Calculated properties

formula  symmetry  system  method  remark  result
the aqueous cleavage of the Si-O bond of SiF3-OSi(OSiH3)3 (a cluster model of SiO2) by H3PO4  -  3 further explicit waters, etchant at 1 mol/L, associative path  LC-ωPBE-D3(BJ)/SMD//B3LYP-D4  this method missed its lab check  free energy of activation ΔG_act (25 °C, max. rise from reactants or any prior minimum) 47.4 kJ mol⁻¹; log10 of the pseudo-first-order Eyring rate constant per bond in s⁻¹ at 25 °C and 1 mol/L etchant 4.5
wurtzite ZnO  P63mc  vacancy of Zn, charge -1, spin 1/2, about Cs symmetry, nucleus: O with 4 Zn at 1.96 to 1.99 Å, 3.01 Å from the atom with the most spin, mean of 2 alike  DD-PBE0 on HSE06 geometries  -  a_iso(¹⁷O) -3.57 MHz; A_dip(¹⁷O) (A∥ = A_iso + 2A_dip) -5.84 MHz; nuclear quadrupole coupling constant of ¹⁷O -0.56 MHz; spin density integrated over the atom's Voronoi cell 0.031 electrons